DFT results

Q: What does LDA give for HfSiC2 (space group P63mc) (remark: without LO-TO splitting)?
A: The ω$_{max}$(Γ) is 848 cm^-1.

Q: What does MACE-MPA-0 (machine-learned potential) give for NaCaSb (space group #129)?
A: The c$_{11}$ is 40.03 GPa, the c$_{12}$ is 4.71 GPa, the c$_{13}$ is 17.49 GPa, the c$_{33}$ is 47.16 GPa and the c$_{44}$ is -7.57 GPa.

Task: estimate the GGA-PBEsol result for LT-TiPtGe (+0.8% biaxial strain parallel to (001)) (remark: doubtful).
Answer: electron effective mass 0.53 m₀

Q: What does GGA-PBEsol give for Sn$_9$Si$_7$ (space group #8)?
A: The length of lattice vector a is 8.579 angstrom, the unit-cell parameter b is 8.551 angstrom, the cell parameter along the c axis is 12.11 angstrom, the ρ is 4.730 g/cc, the mean nearest-neighbour (NN) spacing is 2.564 angstrom and the conventional-cell β is 90.21 deg.

Q: What does PET-OMAD-S (machine-learned potential) give for WGe$_2$SiO$_8$ (space group #35)?
A: The atomic volume is 9.7 Å³ per atom.

Q: What does PBE+D3(BJ) give for ReMoSSe3 (space group P3m1)?
A: The atomic volume is 18.6 Å³ per atom.

Q: What does GGA-PBEsol give for PbSb (space group #123)?
A: The electronic density of states near the Fermi level (within about 0.2 eV) is 0.617 states/eV per atom.

Task: estimate the PET-OMat-S (machine-learned potential) result for Pt$_3$Pd$_3$GeSi$_2$ (space group #189) (+3.6% (0001) biaxial strain, out-of-plane dimension fixed).
Answer: total energy per atom referenced to zero strain 45.84 meV atom⁻¹ and average in-plane stress (tensile positive) 11.82 GPa